At the r2SCAN+rVV10 on rescaled r2SCAN geometries level, He trapped at a vacancy of Ru in Ru2Al3 (I4/mmm) (remark: not checked against measurements) shows a log10 of the vacancies per host atom needed to trap half of the He (100 °C) of -38.5, a log10 of the vacancies per host atom needed to trap half of the He (400 °C) of -21.6 and a log10 of the vacancies per host atom needed to trap half of the He (800 °C) of -13.7. According to RPBE on rescaled r2SCAN geometries, He bound to the N vacancy in tantalum heminitride (#162) (most stable of the nonequivalent N vacancy sites) (remark: not checked against measurements) has a log10 of the vacancies per host atom needed to trap half of the He (100 °C) of -15.1, a log10 of the vacancies per host atom needed to trap half of the He (400 °C) of -8.5 and a log10 of the vacancies per host atom needed to trap half of the He (800 °C) of -5.3. According to r2SCAN+rVV10 on rescaled r2SCAN geometries, He trapped at a vacancy of Os in OsAl (Pm-3m) (remark: not checked against measurements) has a log10 of the vacancies per host atom needed to trap half of the He (100 °C) of -46.7, a log10 of the vacancies per host atom needed to trap half of the He (400 °C) of -25.8 and a log10 of the vacancies per host atom needed to trap half of the He (800 °C) of -16.2.